First-principles data

| Crystal | System | Theory | Remark | log10 of the net rate per site in s⁻¹ at 250 °C, ignoring competing reactions | log10 of the net rate per site in s⁻¹ at 400 °C, ignoring competing reactions | log10 of the net rate per site in s⁻¹ at 550 °C, ignoring competing reactions |
|---|---|---|---|---|---|---|
| a-SiO2 slab with 4.1 surface OH per nm² | reaction [C6H4N3]* + MoO2Cl2 → Cl* + [C6H4N3]MoO2Cl at a full inhibitor layer of benzotriazole (bound by benzotriazole + OH* → C6H4N3* + H2O; 2.1 per nm²), less one molecule per cell,, 1.45 nm² cell, gas at 10 Pa | transition-state theory on HSE06-D3(BJ)//r²SCAN+rVV10 | not checked against measurements; an unconfirmed saddle; one patch of a glass that a learned potential made; the reference layer relaxed to a lower form; the separated products may be too high; the slab has a lower form; with estimated vibrations | -7.1 | -5.6 | -4.6 |